DFT results

## monoclinic HfO2 with a fluorinated (001) face carrying bridging fluorine at an areal density of 7.6 nm⁻², Cl atom (bonded to Zr; one of 2 alike) of intact adsorbed ZrCl4, adsorption density 0.95 nm⁻²
PBEsol ΔSCF on r²SCAN+rVV10 geometries results
remark: its lab check passed, but had no case like this; one of several forms of this termination; the surface is metastable, as it has a lower form
Cl 2p3/2 core ionization energy (relative to the vacuum level of the surface with no adsorbate, calibrated using one experimental peak): 204.25 eV

## (101)-oriented α-cristobalite SiO2 with a single-silanol surface concentration of 4.9 × 10¹⁴ cm⁻², Cl atom (bonded to Al; accepting 2 H bonds from O) of intact adsorbed [AlMe2Cl]2, adsorption density 0.61 nm⁻²
r²SCAN ΔSCF on r²SCAN+rVV10 geometries results
remark: its lab check passed, but had no case like this; partly dissociated, with a bond stretched by over 18%
Cl 2p3/2 core ionization energy (relative to the vacuum level of the surface with no adsorbate, calibrated using one experimental peak): 204.76 eV

## bare (-111) surface of monoclinic ZrO2, Cl atom (in Cl3Ti; bonded to Ti, and to Zr of the surface) of the adsorbed product of the step TiCl3* → TiCl2* + Cl* (earlier: TiCl4 dissociates at its bond to Cl), adsorption density 0.75 nm⁻²
HSE06 ΔSCF on r²SCAN+rVV10 geometries results
remark: its lab check passed, but had no case like this; the product may have lower forms
Cl 2p3/2 core ionization energy (relative to the vacuum level of the surface with no adsorbate, calibrated using one experimental peak): 204.44 eV